Simulation summary

Q: What does HSE06 ΔSCF on r²SCAN geometries give for a Zn atom (neighbours O at 1.98, 1.99 and 2.01 Å; H at 1.76 Å; nearest metal Zn at 2.96 Å; 1.76 Å from the defect) at an O vacancy holding two H (charge +2; as one H on metal and a hydroxyl; the missing O was bonded to 1 In and 3 Zn; nearest metals Zn at 1.9 Å, Zn at 2.0 Å, In at 2.2 Å, Zn at 2.2 Å and Zn at 2.8 Å) in amorphous indium-zinc oxide (1:2 In:Zn) (remark: not checked against measurements; a learned potential made the glass; without the cell's charged background, about 0.2 eV higher per unit of positive charge)?
A: The Zn 2p core-level binding energy shift relative to the Zn average in the defect-free film is 0.58 eV.